Simulation summary

Al<sub>4</sub>Au<sub>2</sub>CaSi in P4/nmm, #129 by r2SCAN meta-GGA => electronic density of states at the Fermi level N(E<sub>F</sub>) 0.23 per eV per atom
ordered Zr<sub>1.5</sub>Ti<sub>0.5</sub>Zn in Cmmm, #65 by r2SCAN meta-GGA => electronic density of states at the Fermi level N(E<sub>F</sub>) 0.81 per eV per atom
Ga<sub>2</sub>MoTi<sub>8</sub> in Immm, #71 by r2SCAN meta-GGA => electronic density of states at the Fermi level N(E<sub>F</sub>) 0.77 per eV per atom
Ta5Nb5Si6 in Cm by r2SCAN meta-GGA => electronic density of states at the Fermi level N(E<sub>F</sub>) 0.46 per eV per atom
Y<sub>4</sub>Te<sub>7</sub> in P-42m, #111 by r²SCAN+rVV10 => electronic density of states at the Fermi level N(E<sub>F</sub>) 0.13 per eV per atom
ZnCu<sub>2</sub>Pd<sub>4</sub> in P1, #1 by r2SCAN meta-GGA => electronic density of states at the Fermi level N(E<sub>F</sub>) 0.37 per eV per atom
Ni2S3 in R-3c by r2SCAN meta-GGA => electronic density of states at the Fermi level N(E<sub>F</sub>) 0.33 per eV per atom
SnGa<sub>5</sub>Mg<sub>4</sub> in P4/mmm, #123 by r2SCAN meta-GGA => electronic density of states at the Fermi level N(E<sub>F</sub>) 0.36 per eV per atom
InY<sub>3</sub> in Pm-3m, #221 by r2SCAN meta-GGA => electronic density of states at the Fermi level N(E<sub>F</sub>) 0.69 per eV per atom
Cu<sub>2</sub>Fe in I4/mmm, #139 by r2SCAN meta-GGA => electronic density of states at the Fermi level N(E<sub>F</sub>) 0.49 per eV per atom
MnSc<sub>3</sub>Si<sub>3</sub> in C2/m, #12 by r2SCAN meta-GGA => electronic density of states at the Fermi level N(E<sub>F</sub>) 0.56 per eV per atom
GaFeMn<sub>2</sub> in Fm-3m, #225 by r2SCAN meta-GGA => electronic density of states at the Fermi level N(E<sub>F</sub>) 0.56 per eV per atom
PtNi<sub>3</sub>Fe in P-1, #2 by r2SCAN meta-GGA => electronic density of states at the Fermi level N(E<sub>F</sub>) 0.83 per eV per atom
GaRh<sub>3</sub>Y<sub>3</sub> in Cmcm, #63 by r2SCAN meta-GGA => electronic density of states at the Fermi level N(E<sub>F</sub>) 0.55 per eV per atom
ZnZr<sub>2</sub>N in R-3m, #166 by r2SCAN meta-GGA => electronic density of states at the Fermi level N(E<sub>F</sub>) 0.44 per eV per atom
SbAs in R-3m, #166 by r²SCAN+rVV10 => electronic density of states at the Fermi level N(E<sub>F</sub>) 0.069 per eV per atom
Rh<sub>4</sub>ScLa<sub>2</sub>Si<sub>3</sub> in P-4m2, #115 by r2SCAN meta-GGA => electronic density of states at the Fermi level N(E<sub>F</sub>) 0.52 per eV per atom
InAg<sub>2</sub>Cs<sub>3</sub>F<sub>9</sub> in P-3m1, #164 by r2SCAN meta-GGA => electronic density of states at the Fermi level N(E<sub>F</sub>) 0.18 per eV per atom
GaZn<sub>2</sub>PdLa in Imm2, #44 by r2SCAN meta-GGA => electronic density of states at the Fermi level N(E<sub>F</sub>) 0.54 per eV per atom
La2GaGe3 in Pmm2 by r2SCAN meta-GGA => electronic density of states at the Fermi level N(E<sub>F</sub>) 0.51 per eV per atom
CoVB<sub>3</sub> in Cmcm, #63 by r2SCAN meta-GGA => electronic density of states at the Fermi level N(E<sub>F</sub>) 0.34 per eV per atom
Rh<sub>2</sub>V in Pnma, #62 by r2SCAN meta-GGA => electronic density of states at the Fermi level N(E<sub>F</sub>) 0.80 per eV per atom
InCuTe<sub>2</sub> in Pmn2<sub>1</sub>, #31 by r²SCAN+rVV10 => electronic density of states at the Fermi level N(E<sub>F</sub>) 0.007 per eV per atom
ZnPd<sub>2</sub>Hf in Pmmn, #59 by r2SCAN meta-GGA => electronic density of states at the Fermi level N(E<sub>F</sub>) 0.47 per eV per atom
CuAgPSe<sub>4</sub> in I-4, #82 by r²SCAN+rVV10 => electronic density of states at the Fermi level N(E<sub>F</sub>) 0.88 per eV per atom
Sn<sub>4</sub>Mg<sub>4</sub>Sr<sub>3</sub> in Immm, #71 by r2SCAN meta-GGA => electronic density of states at the Fermi level N(E<sub>F</sub>) 0.13 per eV per atom
Ir<sub>2</sub>Ni<sub>3</sub>La in Cmmm, #65 by r2SCAN meta-GGA => electronic density of states at the Fermi level N(E<sub>F</sub>) 0.81 per eV per atom
Rh<sub>6</sub>Fe<sub>5</sub>V in P2/m, #10 by r2SCAN meta-GGA => electronic density of states at the Fermi level N(E<sub>F</sub>) 0.63 per eV per atom
Mg2Zr2Zn in I4/mmm by r2SCAN meta-GGA => electronic density of states at the Fermi level N(E<sub>F</sub>) 0.59 per eV per atom
Zn<sub>6</sub>Ni<sub>6</sub>Mg in Immm, #71 by r2SCAN meta-GGA => electronic density of states at the Fermi level N(E<sub>F</sub>) 0.50 per eV per atom
Al<sub>4</sub>PdBa in Pmma, #51 by r2SCAN meta-GGA => electronic density of states at the Fermi level N(E<sub>F</sub>) 0.26 per eV per atom
PdPt2Zn in P21/m by r2SCAN meta-GGA => electronic density of states at the Fermi level N(E<sub>F</sub>) 0.74 per eV per atom